When the etch step (*Si)GeHF2 → *SiH + GeF2(g) (GeF2 leaving) on Si(111), with one H on each top Si atom (1.15 nm² cell) is calculated with transition-state theory on ωB97M-V//r2SCAN+rVV10 (remark: r2SCAN+rVV10 missed its lab check on barriers), the log10 of the rate constant of crossing the barrier in s⁻¹ (25 °C) is -19.7, the log10 of the rate constant of crossing the barrier in s⁻¹ (250 °C) is -5.7 and the log10 of the rate constant of crossing the barrier in s⁻¹ (600 °C) is 1.7.

When the etch step (*O)3SiF + HF(g) + H2O(g) → (*O)2SiF2 + *OH + H2O(g) (HF breaking the Si-O back bond, with H2O as the proton's relay) on hydroxylated (101) surface of α-cristobalite SiO2 with 4.9 single silanol groups nm⁻² (periodic surface cell, 1.63 nm² in area) is calculated with transition-state theory on r2SCAN+rVV10 (remark: this method missed its lab check on barriers; a lower path may exist; the products lie above the transition state), the log10 of the rate constant of crossing the barrier in s⁻¹ (from the adsorbed state, 25 °C) is -8.9, the log10 of the rate constant of crossing the barrier in s⁻¹ (from the adsorbed state, 250 °C) is -0.3 and the log10 of the rate constant of crossing the barrier in s⁻¹ (from the adsorbed state, 600 °C) is 4.2.